DFT-PBEsol gives polar orthorhombic (Pca21) ZrO$_{2}$ with Y on 3.12% of the cation sites and Nb on 3.12% of the cation sites (zero stress, one Zr$_{30}$YNbO$_{64}$ SQS supercell, coherent switching, oxygen moving across the cation planes, Pbcm pathway) (remark: the same calculation in r2SCAN+rVV10 missed its lab check; real films switch at far lower fields) an E$_{c}$ (intrinsic, max. path slope, forward) of 14.5 MV/cm and an intrinsic switching field from the maximum slope of the energy path, backward of 14.7 MV/cm.